DFT results

According to DFT-r2SCAN, interstitial Sc in amorphous BN with sp²-hybridized bonding (charge +3, mean over cells' lowest sites) (remark: the glass is a bond-switching model) has a Bader charge on the Sc atom of 1.99 e and a total magnetic moment of 0.0 μ_B. At the TASK on r2SCAN geometries level, GaP (F-43m) with Si on 6.25% of the Ga sites (1.5×10²¹ cm⁻³) (periodic array of neutral dopants, at the undoped r2SCAN lattice, no spin-orbit coupling) (remark: not checked against measurements) shows a valence-band shift ΔEv relative to the undoped crystal, aligned at the host cores of -0.121 eV, an unfolded spectral weight of the valence band maximum of 97 %, a projection of the VBM state onto Si of 0.7 %, a ΔE_CBM (doped minus undoped, host cores aligned) of -0.205 eV, a fraction of spectral weight preserved at the conduction band edge of 96 % and a Si character of the CBM of 5.4 %. According to DFT-r2SCAN, Cl on O's site next to a vacancy of Cu in Cu2O (Pn-3m) (in its lowest form at each charge) (remark: not checked against measurements) has a relaxation volume for q = -1, EF at the VBM of -7.2 Å3 and a charge-state -1 relaxation volume, Fermi level pinned to the conduction band edge of -10.1 Å3. At the PBEsol ΔSCF on r2SCAN+rVV10 geometries level, a C atom (in CH3; bonded to 3 H, and to Ti of the surface; one of 2 alike) of the adsorbed product of the step InMe2* → InMe* + Me* (earlier: InMe3 dissociates at its bond to Me) on TiN(100) (clean surface) (coverage 0.86 per nm²) (remark: not checked against measurements; the program warned about the relaxation's electronic state; the product may have lower forms) shows a ΔBE(C 1s) vs. C bonded to 3 H and In in InMe3(g) (adsorbate-free surface work function added) of -3.47 eV. According to r2SCAN+rVV10, an N atom (bonded to C and Ta) of intact adsorbed Ta(NtBu)(NEt2)3 on bare (010) surface of NiSi (space group Pnma, b < a and b < c) (coverage 0.44 per nm²) (remark: the thin slab distorts; the surface is metastable, as it has a lower form) has a N–C bond length of 1.44 Å, a N–Ta bond length of 1.77 Å and a perpendicular height above the outermost heavy atom of the adsorbate-free substrate of 4.7 Å. At the DD-r2SCAN level, the (C_Si + Pt_Si) complex in Si (net spin 0 μB at charge 0 and 1 μB at charge -1) (remark: such barriers missed their lab check, and real ones can be far lower) shows an Eb (Marcus), electron capture, q = 0 of 0.04 eV and a Marcus activation energy for hole capture by the defect in charge state -1 of 1.57 eV. At the harmonic transition-state theory on rev-vdW-DF2 level, the reaction Rh(CH2CHCH2)(CO)2* → Rh(CH2CHCH)(CO)2* + H* on Rh(211) precovered with 1.9 CH2CHCH2 per nm² (1.07 nm² cell) (remark: this method missed its lab check on clean surfaces' barriers; may be too fast, as any rise to the separated fragments isn't counted) shows a log10 of the reactive uptake coefficient at 300 °C, excluding site blocking by the layer of 0.0. According to ωB97M-V/SMD//B3LYP-D4, the aqueous cleavage of the Ge-Ge bond of GeH2(GeH3)-GeH3 (a cluster model of germanium) by HF2⁻ (2 further explicit waters, etchant at 1 mol/L, direct path with no adduct) (remark: this method missed its lab check; a lower path may exist; ωB97M-V's barriers for Ge and SiGe are far above those from measured etch rates) has a maximum Gibbs energy rise from the reactants or any minimum to a later transition state at 25 °C of 145.7 kJ/mol, a log10 of the Eyring rate constant per bond (s⁻¹) at 25 °C and 1 M etchant of -12.7 and a log_10 of the per-bond second-order Eyring rate constant (M⁻¹ s⁻¹) at 25 °C in the dilute limit of -12.7. At the DFT-r2SCAN level, an O atom (bonded to 1 In and 2 Ga; 3.25 Å from the defect) at an O vacancy with one H 2.7 Å away (charge -1; as H on metal; the missing O was bonded to 1 In, 1 Ga and 1 Zn; the metals nearest to the vacant site are In at 1.3 Å, Ga at 1.6 Å, Zn at 2.7 Å, In at 3.1 Å and Ga at 3.4 Å) in amorphous InGaZnO4 (cooled at 270 K/ps) (remark: not checked against measurements; a learned potential made the glass; metals trap two of the electrons, and in HSE06 such forms are almost never as stable as charge +1; without the cell's charged background, about 0.2 eV higher per unit of positive charge; with the core hole its sign may differ) shows an initial-state chemical shift of the O 1s binding energy from its mean in the defect-free film of -0.04 eV and an initial-state ΔBE(O 1s) vs. the same atom without the defect of -0.04 eV. At the r2SCAN+rVV10 level, the ligand transfer F* + B(CH3)3 → CH3* + BF(CH3)2, which hands CH3 to a top Al atom (originally bonded to 3 O and 3 F) on fluorinated α-Al2O3(0001), with 15.3 F per nm² (1.37 nm² cell) (remark: a surface atom is also pulled from its site; the product has a lower form) shows a product-state length of the new C-Al bond of 1.91 Å. According to optB86b-vdW on r2SCAN geometries, K on Ti's site in Ti2N (P42/mnm) (remark: not checked against measurements) has a K impurity formation energy, referenced to bulk K and bulk Ti of 6.55 eV. According to DFT-r2SCAN, the (Be_B + C_B) complex in hexagonal BN (at the measured lattice, charge 0, atom: C with 3 N at 1.33 to 1.39 Å, part of the defect) has a ground-state Bader charge of C of 1.66 e. At the HISS level, Al_Ge in quartz-type GeO2 (net spin 2 μB at charge +1 and 1 μB at charge 0, in a metastable form at charge +1) (remark: this method missed its lab check) shows a (1+/0) CTL above the VBM of 1.08 eV and a (1+/0) CTL below the CBM of 5.83 eV. According to DFT-HSE06, the (B_C + O_C) complex in cubic diamond (C) (charge 0, spin 1/2, about Cs symmetry, nucleus: C with 4 C at 1.48 to 1.54 Å, 1.48 Å from the atom with the most spin, mean of 2 alike) has an A_iso(¹³C) of -28.3 MHz, a dipolar part of the ¹³C hyperfine interaction, (A∥ − A_iso)/2 of 1.10 MHz, a Voronoi atomic spin population ρ of -0.004 electrons, an integrated s spin density inside the atomic PAW sphere of -0.004 electrons and a site-projected net spin of p character (PAW sphere) of -0.018 electrons. According to one-shot HSE06 on r2SCAN+rVV10 orbitals and geometries, free-standing TiO2 in the rutile structure (P42/mnm, (110) slab, thickness = 6 cation layers) (2×1 cell, bare, doped with 2 La for Ti and 1 O vacancy per 38 Å² cell, dopants in the second cation layer) (remark: the same calculation in r2SCAN+rVV10 missed its lab check) has an E_seg(La) relative to mid-slab sites (negative if the segregated site is preferred) of -0.047 eV per La. At the HISS level, oxygen vacancy in amorphous In–Si–Zn–O (In:Si:Zn = 3:1:2) (mean over sites) (remark: a learned potential made the glass; leaves out levels buried in the valence band, so may be too shallow; some of its traps are shallow in r2SCAN, and may ionise in a larger cell) shows an ε_def − E_CBM (occupied Kohn-Sham level), q = 0 of -1.72 eV. According to ωB97M-V/SMD//B3LYP-D4, the aqueous oxidation of the Ge-H bond of Ge(SiH3)3-H (a SiGe cluster model) by H2O2 with HF (3 further explicit waters, etchant at 1 mol/L, its parts already together, one-step oxidation) (remark: this method missed its lab check; probably too high, as this functional overestimates saddles with a long O-O bond) has an electronic energy of the transition state relative to the separated reactants (Ge-O forms, H-O forms, Ge-H breaks, O-O breaks and H transfer) of 106.4 kJ/mol. According to LAK on r2SCAN geometries, an O atom (bonded to 3 In and 1 Ga; 3.23 Å from the defect) at interstitial H (charge -1; as H on metal; nearest metals In at 1.9 Å, Ga at 1.9 Å, Zn at 2.6 Å, Ga at 2.8 Å and Zn at 3.1 Å) in amorphous In-Ga-Zn oxide (In:Ga:Zn = 1:4:1) (remark: such values missed their lab check; a learned potential made the glass; usually not the lowest form at this charge; includes a lasting rearrangement of the glass) has a ¹⁷O quadrupolar coupling constant C_Q of 1.97 MHz. At the DFT-r2SCAN level, scandium at a Σ3 (110) twist grain boundary in body-centered cubic molybdenum (substituting for Mo, 1.19 solute atoms per nm²) (remark: the solute's site lies off the boundary plane; the solute changed the boundary's structure) shows a smallest distance between an scandium atom and any molybdenum atom of 2.73 Å, a net Bader charge of the Sc solute atom of 1.37 e and a dilation normal to the GB plane relative to the clean GB of 0.03 Å. At the ωB97X-D3(BJ) level, the reactant complex of the gas-phase protolysis Ru(Me-amd)2(CO)2 + H2O2 → Ru(Me-amd)(OOH)(CO)2 + HMe-amd (singlet; HMe-amd: N,N'-dimethylacetamidine, Me-amd: N,N'-dimethylacetamidinate) shows a hydrogen–nitrogen distance for the bond that the reaction forms of 1.83 Å and a Mayer bond order of the H–N bond formed in the reaction of 0.05. According to LDA on r2SCAN+rVV10 geometries, a (001)-oriented polar orthorhombic Hf0.5Zr0.5O2 film (space group Pca2_1) between two short-circuited TiN(110) electrodes (8 cation planes thick, ordered alloy, rock-salt TiN strained to fit the film, abrupt single-domain model, polarization counted from cubic fluorite) (remark: the same calculation in r2SCAN+rVV10 missed its lab check; includes any change in the interface's bonding) has an n-type Schottky barrier for P away from the electrode relative to P toward it of 1.34 eV. At the DFT-r2SCAN level, an O atom (bonded to 3 In; 3.66 Å from the defect) at interstitial H (charge +1; as a hydroxyl; nearest metals In at 2.7 Å, In at 2.8 Å, Zn at 2.8 Å, In at 2.9 Å and In at 3.1 Å) in amorphous indium zinc oxide with an atomic In:Zn ratio of 2:1 (remark: such values missed their lab check; a learned potential made the glass) shows a ¹⁷O quadrupolar coupling constant C_Q of 4.06 MHz and an EFG asymmetry parameter η of 0.45. According to HSE06 on r2SCAN geometries, a Ga atom (bonded to 4 O; 3.86 Å from the defect) at an O vacancy (charge +2; the missing O was bonded to 1 In and 2 Ga; nearest metals Ga at 2.0 Å, In at 2.0 Å, Ga at 3.0 Å, Ga at 3.1 Å and Ga at 3.5 Å) in In-Ga-Zn oxide (amorphous, 2:3:1 metal atomic ratio) (remark: such values missed their lab check; a learned potential made the glass) has a ⁷¹Ga quadrupole coupling constant (C_Q) of 27.8 MHz. At the PBEsol on HSE06 geometries level, interstitial Mo in 4H-SiC (P63mc) (4H polytype, charge +1, spin 1/2, about C3v symmetry, nucleus: Mo with 6 Si at 2.19 to 2.57 Å and 6 C at 2.19 to 2.31 Å, part of the defect and with the most spin) shows a Voronoi atomic spin population ρ of 0.508 electrons.